Compound & Symmetry & Case & Functional & ¹⁴N nuclear quadrupole coupling constant [MHz] & Voronoi atomic spin population ρ [electrons] \\
\hline
beta-Si3N4 & P63/m & Au on Si's site, charge -2, spin 1/2, about C1 symmetry, nucleus: N with 2 Si at 1.66 to 1.67 Å and 1 Au at 2.09 Å, 2.09 Å from the atom with the most spin & r2SCAN on HSE06 geometries & -2.97 & 0.258 \\